Computed values

compound	system	functional	remark	segregation energy relative to a substitutional site in bulk Cu (negative = favorable segregation) [eV]
fcc Cu symmetric tilt Σ5 (310)/[001] GB with Ar solute	substitutional at the most compressed Cu site, one solute per 0.81 nm²	r²SCAN	this method missed its lab check	-0.95